Calculated properties

Pb$_2$SSe$_2$Sn$_2$Te in No. 8 (under uniaxial strain of +0.8% in the [010] direction) was studied in PET-OMAD-S (machine-learned potential), where its energy relative to the unstrained cell equals 0.237 meV/atom and its uniaxial stress, positive in tension equals 0.327 GPa.

Ba2Zn3 in R-3m was studied in MACE-MPA-0 (machine-learned potential), where its volume equals 34 Å³ per atom.